Calculated properties

According to r²SCAN, RhBe$_2$ (P-62m) has a density of 6.40 g/cm³, an energy above competing phases of 287 meV/atom, a cohesive energy of 4.65 eV/atom and a states at Fermi level of 0.25 per eV per atom. Experimentally, RhBe2 (phase not stated) has a density of 6.775 g/cm³ (X-ray density). According to PBE, CdTe (Cmcm) has a density of 4.87 g/cm³, an energy above competing phases of 128 meV/atom and a cohesive energy of 1.92 eV/atom. Experiment gives CdTe (zincblende, F-43m) a density of 5.8 g/cm³ (300 K) and a cohesive energy of 2.08 eV per atom. According to r²SCAN+rVV10, CaCl$_2$ (Fm-3m) has a density of 2.49 g/cm³, an energy above competing phases of 41 meV/atom and a cohesive energy of 4.38 eV/atom. Experimentally, CaCl2 (Pnnm) has a cohesive energy of 290.7 kcal/mol. Experimentally, CaCl2 (hydrophilite, Pnnm) has a density of 2.15 g/cm³. According to r²SCAN, Na$_5$Li$_6$Bi$_4$ (P-43m) has a density of 4.72 g/cm³, an energy above competing phases of 51 meV/atom, a cohesive energy of 2.13 eV/atom and a states at Fermi level of 0.36 per eV per atom.